Calculated properties

Task: estimate the PET-OMat-S (machine-learned potential) result for orthorhombic Hg8SeSTe6 [Amm2].
Answer: modulus of rigidity (Hill average) 13.73 GPa, E_VRH 36.64 GPa, ω_max(Γ) of the simulation cell 204.5 cm^-1, Hg4STe3–Hg4SeTe3 mixing energy (I-42m endmembers as reference) 0.627 meV per atom, ν_VRH 0.334 and longitudinal sound velocity vl (polycrystalline) 2.727 km/s

Task: estimate the DFT (PBE) result for a sheet of trigonal Mn2P2As3Cl3 [P31m] (2-layer stack).
Answer: D(E) averaged from about 0.2 eV below to about 0.2 eV above EF 0.229 states/eV per atom, spin polarisation of the electronic states near the Fermi level 0.70 % and max. atomic spin moment ms 3.944 μ_B

Q: What does HSE06@PBE give for the (11-20) surface of KO3Cl phase II [R3m] (11.4 Å film)?
A: The E_vac − E_VBM is 7.52 eV.

Task: estimate the DFT (PBEsol) result for a (110) film of BP (with a thickness of about 10 Å).
Answer: calculated bandgap energy 0.40 eV

Q: What does DFT (PBE) give for tetragonal SnZr3La2K2O12 [I4mm] (remark: doubtful: the cell and its end members may not have kept one structure)?
A: The KLaSn2O6–KLaZr2O6 mixing energy (P4/mmm endmembers as reference) is -8.863 meV per atom.

Task: estimate the EAM (force field) result for the (001) orthorhombic PtCoFe2 surface [Cmcm] (t_film = 6.1 Å).
Answer: surface energy σ 2.28 J/m²

Q: What does DFT (PBEsol) give for Al substituting for Hg in CdHgTe2 [P3m1] (1 in 9)?
A: The lattice parameter a is 4.613 Å, the c-axis lattice parameter is 7.462 Å, the avg. dopant–NN distance (4 neighbors) is 2.655 Å and the per-atom volume change ΔV/V0 is -0.353 %.

Task: estimate the DFT (PBE) result for a neutral Zn vacancy in spinel ZnGa2O4 [Fd-3m] (28-atom cell).
Answer: calculated widest gap in the density of states around EF 2.105 eV and calculated occupied-unoccupied gap 0.000 eV

Task: estimate the DFT (PBEsol) result for a (110) film of NiAl (about 10 Å thick).
Answer: D(E) averaged from about 0.2 eV below to about 0.2 eV above EF 0.493 states/eV per atom

Task: estimate the optB88-vdW result for Al substituting for Cd in CdCr2S4 [I41/amd] (1 in 4) (remark: doubtful: the moment doesn't fit the electron count, so bands are partly filled on this k-mesh).
Answer: total spin moment per cell 24 μ_B and max. atomic spin moment ms 3.050 μ_B

Task: estimate the PBE+D3 result for MgCdZn2O4 [P3m1].
Answer: hole effective mass (harmonic mean over directions) 0.751 m₀

Task: estimate the DFT (PBEsol) result for cubic SnF2 [Fm-3m].
Answer: bulk modulus B 80 GPa
Experiment gives SnF2 (monoclinic, C2/c) a bulk modulus of 17.19 GPa (single crystal, 293 K, adiabatic, Hill average of single-crystal constants, ultrasonic pulse).